First-principles data

Task: estimate the r²SCAN+rVV10 on rescaled r²SCAN geometries result for F bound to the Ta vacancy in B$_2$Ta (space group P6/mmm) (remark: not checked against measurements; the real crystal is probably full of vacancies, unlike this ideal one).
Answer: common logarithm of the vacancy content per matrix atom that puts half of the F in F–vacancy complexes at 100 °C -50.7, common logarithm of the vacancy content per matrix atom that puts half of the F in F–vacancy complexes at 400 °C -28.5 and common logarithm of the vacancy content per matrix atom that puts half of the F in F–vacancy complexes at 800 °C -18.2